r²SCAN gives the (101) surface of Nb4CoAs (P4/mcc) (3.9 Å film) a work function Φ of 4.11 eV.